## bare Mo(110) surface, surface Mo atom (bonded to 10 Mo, and to 3 O of the adsorbate; 0.1 Å below the adsorbate-free surface's top heavy atom) beside intact adsorbed RuO4, adsorbate coverage of 0.89 per nm²
r2SCAN+rVV10 results
remark: partly dissociated, with a bond stretched by over 18%; at best metastable, as a reacted form is lower
minimum bond distance r_min(Mo–Mo): 2.64 Å
maximum bond distance r_max(Mo–Mo): 3.07 Å
distance from Mo to the nearest O atom of the adsorbate: 2.08 Å
max. Mo-O bond length (substrate-adsorbate): 2.14 Å